Calculated properties

r2SCAN molecular dynamics gives the recoil ejection of SiH2 from the surface of HCl-modified H:Si0.5Ge0.5(100)-(2×1) (0.8 added HCl/nm², originally one H per dimer atom) (one run with SiH2 recoiling as a unit at an initial 6.202 eV along the outward normal, bound to the surface by 2 Si–Si bonds, its Si starting 1.84 Å below the uppermost atom, 1.22 nm² supercell at 0 K) a kinetic energy of the SiH2 along the normal (at 153.81 fs) of 0.22 eV and a kinetic energy of the SiH2 along the normal (at 197.81 fs) of 0.21 eV.

TASK gives oxygen vacancy (V_O) close to the interface between amorphous HfO2 and amorphous InGaZnO4 (a-HfO2 side, 0.0 Å from interface 1, local coordination 2 Hf + 1 In + 1 Zn) (remark: one site in one model; includes a wider rearrangement of the stack; not converged with the cell's size; a lower structure may be missing; the same calculation in HSE06 missed its lab check) an effective correlation energy U (charge +1) of -1.26 eV.

r2SCAN + one-dimensional multiphonon theory with HSE06 coupling predicts that Zr on Si's site in alpha-quartz SiO2 [P3221] (net spin 0 μB at charge 0 and 1 μB at charge -1) (remark: the same atoms are lower as another defect; from an extrapolated curve; such values missed their lab check badly, and real capture can be far faster) has a direct multiphonon capture cross-section at 300 K (electron capture at charge 0) of 1.1e-19 cm².

B2GP-PLYP-D3(BJ)//ωB97X-D3(BJ) predicts that the gas-phase DEA reaction ZrCl3(O2CH) + e⁻ → ZrCl2(O2CH) + Cl⁻ (remark: not checked against measurements) has a thermochemical threshold energy at 0 K of 1.24 eV.

rev-vdW-DF2 predicts that Ti7P4 [C2/m] (remark: not checked against measurements) has a harmonic enthalpy of formation at 298 K (from solid Ti and black phosphorus) of -1.171 eV/atom.

HSE06 on r2SCAN geometries predicts that an O atom (neighbours In at 2.16 Å (which has 5 O), In at 2.17 Å (4 O), In at 2.20 Å (5 O), In at 2.28 Å (6 O); 2.92 Å from the defect) at an O vacancy (charge +1; the missing O was bonded to 3 In; nearest metals In at 2.0 Å, In at 2.2 Å, In at 2.3 Å, In at 3.1 Å and In at 3.6 Å) in non-crystalline In–Ga–Zn oxide with [In]:[Ga]:[Zn] = 10:1:1 (remark: a learned potential made the glass; it may ionize in a larger cell; this form is never the stable one in HSE06) has a net s spin on the atom (in its PAW sphere) of 0.007 electrons and a net p spin on the atom (in its PAW sphere) of 0.045 electrons.

PBE0-D3(BJ)//ωB97X-D3(BJ) gives the gas-phase dissociative ionization e⁻ + HfCpBr → HfBr⁺ + Cp + 2 e⁻ (remark: not checked against measurements; a ground state's spin is unsure) a thermochemical threshold energy at 0 K of 11.59 eV.

r2SCAN-D4//ωB97X-D3(BJ) predicts that the gas-phase dissociative ionization e⁻ + Ta(tBu)Cl4 → TaCl4⁺ + tBu + 2 e⁻ (remark: not checked against measurements) has a thermochemical threshold energy at 0 K of 8.75 eV.

LAK on r2SCAN geometries predicts that an In atom (neighbours O at 2.05, 2.09, 2.12, 2.32, 2.38 and 2.48 Å; nearest metal Zn at 3.13 Å; 4.02 Å from the defect) at an O vacancy (charge +1; the missing O was bonded to 1 In, 1 Ga and 2 Zn; nearest metals Ga at 1.8 Å, In at 2.0 Å, Zn at 2.6 Å, Zn at 2.8 Å and Zn at 2.9 Å) in non-crystalline In–Ga–Zn oxide with [In]:[Ga]:[Zn] = 3:1:2 (remark: a learned potential made the glass; the structure isn't a minimum in HSE06; this form is never the stable one in HSE06) has a net s spin on the atom (in its PAW sphere) of 0.003 electrons, a net p spin on the atom (in its PAW sphere) of 0.003 electrons and a net d spin on the atom (in its PAW sphere) of 0.002 electrons.

HSE06-D3(BJ)//r2SCAN+rVV10 gives PCl3 adsorbed on Cl-passivated Si(100)-2×1 with each dimer atom bonded to one Cl (1.18 nm² periodic slab model) (remark: not checked against measurements) a molecular adsorption energy (negative if bound) of -0.36 eV.

r2SCAN+rVV10 predicts that a surface Al atom (bonded to 3 O and F; 1.7 Å below the adsorbate-free surface's top heavy atom) beside reacted InMe3 (split into C2H6In (on F) and CH3 (on Al)) on amorphous Al2O3 with a surface fluorine density of 7.2 nm⁻² (adsorption density 0.90 nm⁻²) (remark: one small patch, and a learned potential made the glass; the surface is metastable, as it has a lower form; other products may be lower) has a shortest bond length Al-O of 1.69 Å, a longest bond length Al-O of 1.83 Å and a bond length Al-F of 1.73 Å.

PBEsol + transition-state theory with r2SCAN vibrations predicts that interstitial Si in LaSi2 [I41/amd] (remark: the same calculation in r2SCAN missed its lab check on diffusion in compounds; a lower path may exist) has a log10 of the defect's own diffusion coefficient in cm²/s at 300 °C (along c) of -10.0.

r2SCAN+rVV10 gives PF3 adsorbed on the bare (111) facet of Cu (molecularly adsorbed at 1.14 per nm²) (remark: this method missed its lab check) an adsorption energy (negative if bound) of -1.04 eV.

rev-vdW-DF2 on r2SCAN+rVV10 geometries predicts that Sn single atom on pristine 1H-phase MoTe2 monolayer, free-standing (remark: not checked against measurements; the top is a crossing of two electronic states; a trap on the path costs more to leave; assumes that the spin changes freely) has a barrier to pass through the sheet from where it lands of 2.42 eV.

r2SCAN+rVV10 gives wurtzite-structure Ga0.75Sc0.25N with 6.25% anion-site occupancy by oxygen and 2.08% charge-compensating metal-site vacancies (zero pressure, one Ga35Sc12N45O3 SQS, single-domain state) (remark: not checked against measurements) a piezoelectric constant e33 of 1.53 C/m², a piezoelectric constant e31 of -0.59 C/m², a piezoelectric constant e15 of -0.29 C/m² and a piezoelectric constant e31,f of a clamped film of -1.30 C/m².

r2SCAN meta-GGA predicts that an extra Ru atom in hydrogenated amorphous silicon carbonitride (SiCN:H) with 39% H (charge +2, Fermi level at mid-gap, mean over cells' lowest sites) (remark: not checked against measurements; the glass is a bond-switching model; the glass settled further in some cells) has a solution energy (against bulk Ru) of 4.70 eV and a solution energy (against a free Ru atom) of -1.57 eV.

HSE06 hybrid DFT gives a Si atom (bonded to 4 Si at 2.35 to 2.36 Å; 8.6 Å into the Si from the interface) in a stack of (110)Si/SiO2 structure (remark: one small model of the interface) an intrinsic-atomic-orbital (IAO) charge of Si (ground state) of 0.00 e.

r2SCAN+rVV10 predicts that HfCl4 adsorbed at the bare (110) facet of GaSb (molecularly adsorbed at 0.63 per nm²) (remark: this method missed its lab check) has an adsorption energy (negative if bound) of -0.99 eV.

RPBE on rescaled r2SCAN geometries predicts that a free-standing 0.61 nm thick (111) film of CoSi2 [Fm-3m] (6 atomic layers, both faces Si-terminated and cut 0.77 Å above the next Co layer, with 8.2 H atoms/nm² adsorbed in an ordered layer on the top face) has a density of states at the Fermi level (per atom of the conductor) of 0.247 states/(eV atom).

rev-vdW-DF2//r2SCAN+rVV10 predicts that tris(acetylacetonato)ruthenium adsorbed on OH-terminated amorphous Ta2O5 (4.7 OH nm⁻²) (1.27 nm² periodic slab model) (remark: not checked against measurements; crowded by its periodic images; one patch of a glass that a learned potential made; the slab has a lower form) has a molecular adsorption energy (negative if bound) of -1.67 eV.

r2SCAN + T-matrix and Boltzmann transport predicts that B_{N} in gallium mononitride (B relaxed into a vacancy–B_i-like complex with q = +4, phonon–electron scattering omitted, directional avg.) (remark: this method missed its lab check on dopants that give free carriers; the defect's scattering is probably a little low; rough, as a distortion around the defect is nearly unstable) has a lattice thermal conductivity at 300 K (1e17 defects/cm³) of 237 W/(m K), a lattice thermal conductivity at 300 K (1e18 defects/cm³) of 215 W/(m K), a lattice thermal conductivity at 300 K (1e19 defects/cm³) of 137 W/(m K) and a lattice thermal conductivity at 300 K (1e20 defects/cm³) of 52.1 W/(m K).

HSE06 + a hydrogenic model with r2SCAN's band mass predicts that Cu_{i} in α-gallium sesquioxide (remark: a lower state may be missing; less sure for a partly filled d or f shell; the host's gap may be too narrow; this method missed its lab check) has a transition level above valence band (+1/0) of 4.62 eV and a transition level below conduction band (+1/0) of 0.02 eV.

HSE06 hybrid DFT predicts that Mo-substitutional Nb in freestanding ML MoSi2N4 (remark: depends on the cell's size; such values missed their lab check) has a transition level above valence band (+1/0) of -0.17 eV, a transition level below conduction band (+1/0) of 2.46 eV and a transition level relative to the vacuum level (+1/0) of -5.97 eV.

ωB97M-V//ωB97X-D3(BJ) gives the gas-phase dissociation AlMe2(OCH2CF3)⁺ (rearranged) → AlMe(OCH2CF3) + CH3⁺ (remark: not checked against measurements) a dissociation energy at 0 K of 4.53 eV.

r2SCAN+rVV10 gives vacancy-compensated Sc-doped Pca2₁ HfO2, Sc on 6.25% of cation sites and vacancies on 1.56% of O sites ((001)-oriented film at -3% epitaxial strain, biaxial, one Hf30Sc2O63 special quasirandom structure, uniform switching through the t-phase) (remark: this method missed its lab check; real films switch at far lower fields) an intrinsic coercive field from the path's steepest slope (forward) of 16.4 MV/cm and an intrinsic coercive field from the path's steepest slope (backward) of 15.8 MV/cm.

harmonic transition-state theory on rev-vdW-DF2 gives Al(CH3)3Cl_ads + WOCl3_ads → Al(CH3)2Cl_ads + WO(CH3)Cl3_ads over W(110) (remark: this method missed its lab check on barriers; a bond is so stretched that an adsorbate may be little more than its pieces; the barrier may be far too high, as the path may not begin at the reactant's lowest pose; only an estimate, as no saddle converged; further bonds break past the saddle) a log10 of the forward rate constant in s⁻¹ (200 °C, per site at unit coverages) of -18.7, a log10 of the forward rate constant in s⁻¹ (300 °C, per site at unit coverages) of -12.9 and a log10 of the forward rate constant in s⁻¹ (400 °C, per site at unit coverages) of -8.8.

optB88-vdW//rev-vdW-DF2 gives Ni(dmap) adsorbed on Al/Ni-terminated NiAl(110) (dmap: 1-dimethylamino-2-propoxide) (remark: the same calculation in rev-vdW-DF2 missed its lab check) a formation energy (against Ni(s), CH4(g), H2O(g), NH3(g) and H2(g)) of 3.20 eV.

r2SCAN+rVV10//rev-vdW-DF2 gives adsorbed SiCl on tetragonal MoSi2(112) (Si termination, Si precoverage 7.3 nm⁻²) (periodic surface cell of 1.24 square nanometres) (remark: the same calculation in rev-vdW-DF2 missed its lab check on clean surfaces; the surface itself rearranges; the layer rearranges into a lower form than its reference; the search may have missed a lower arrangement of the layer) a formation energy (against SiH4(g), HCl(g) and H2(g)) of -1.13 eV and a change in adsorption energy from the clean surface (positive if weaker) of 0.00 eV.

HSE06-D3(BJ)//r2SCAN+rVV10 predicts that the reaction [C5H7O2]* + MoO2Br2 → Br* + [C5H7O2]MoO2Br at a full inhibitor layer of acetylacetone (enol) (bound by Hacac + NH2* → C5H7O2* + NH3; 3.4 per nm²) on amorphous Si3N4 with 4.3×10¹⁴ cm⁻² NH2 and 4.3×10¹⁴ cm⁻² NH (1.16 nm² periodic slab model) (remark: not checked against measurements; its edge-sharing tetrahedra may be unusually reactive; one patch of a glass that a learned potential made; the slab has a lower form) has a reaction energy (from the separated reactants to the adsorbed products) of -0.84 eV and a reaction energy (from the separated reactants to the separated products) of 0.13 eV.

DD-r2SCAN + one-dimensional multiphonon theory with HSE06 coupling gives Li_{Hf} in monoclinic hafnium(IV) oxide (total magnetic moment 3 μB for q = +2 and 2 μB for q = +1) (remark: the same atoms are lower as another defect; the spin is unsure; the host also self-traps holes; from an extrapolated curve; such values missed their lab check badly, and real capture can be far faster) a direct multiphonon capture cross-section at 300 K (hole capture at charge +1) of 6.9e-17 cm².

PBE0-D3(BJ)//ωB97X-D3(BJ) gives gaseous ScH2⁺ (singlet, cation of: scandium dihydride) (remark: a ground state's spin is unsure) an electronic energy of the triplet relative to the singlet of -0.02 eV.

PBE0-D3(BJ)//ωB97X-D3(BJ) predicts that the addition MoO2I2(g) + NH3(g) → Mo(NH2O)(OH)I2(g) (remark: not checked against measurements) has a reaction enthalpy at 298 K of 166.0 kJ/mol.